formula & case & method & remark & result \\
\hline
SiO$_2$ with an amorphous structure & reaction Si-O + HF → Si-F + H-O of one molecule with one Si-O bond, at one 1.62 Å bond picked for a low transition state, with the attacked Si bonded to 4 O, and the leaving O to 2 Si at an angle of 128° to the bond, with the molecule beside it, before it reacts & r²SCAN+rVV10 & a learned potential made the glass & Bader charge of the attacked Si 3.26 e; Bader charge of the leaving O -1.62 e; Bader charge of the molecule's F -0.79 e; Bader charge of the transferred H 0.76 e \\
glassy InGaZnO$_4$ & O atom (neighbours Zn at 2.09 Å (which has 5 O), Ga at 2.11 Å (5 O), In at 2.14 Å (5 O), In at 2.18 Å (5 O)), defect-free, quenched sample 2, 1 eV broadening, energy scale calibrated to ZnO's measured peak & LAK with a full core hole on r²SCAN geometries & not checked against measurements; a learned potential made the glass & peak cross-section of the O K-edge absorption (1st of 5 peaks) 0.88 Mb; peak cross-section of the O K-edge absorption (2nd of 5 peaks) 0.91 Mb; peak cross-section of the O K-edge absorption (3rd of 5 peaks) 0.75 Mb; peak cross-section of the O K-edge absorption (4th of 5 peaks) 0.64 Mb; peak cross-section of the O K-edge absorption (5th of 5 peaks) 0.43 Mb \\